Simulation summary

Task: estimate the DFT-LDA result for PtNi3Ga4 (#146).
Answer: density of states within about 0.2 eV of the Fermi energy 0.325 states/eV per atom